Crystal  Symmetry  Method  Result
C$_{25}$H$_{28}$N$_2$O$_{12}$S$_2$  P1  r2SCAN+rVV10  mean C Bader volume 9.3 Å³; mean H Bader volume 5.4 Å³; mean O Bader volume 17.6 Å³; mean N Bader volume 13.4 Å³; mean S Bader volume 5.6 Å³
SrZnF$_5$  C2/c  r²SCAN  electron effective mass for density of states calculations 16 mₑ; effective density of states for electrons at T = 300 K 1.7e+21 per cm³; energy separation to the next conduction band of the same spin 0.00 eV; effective mass of holes 4.7 mₑ; valence-band density-of-states effective mass 11 mₑ; effective density of states at the valence band edge at 300 K 8.5e+20 per cm³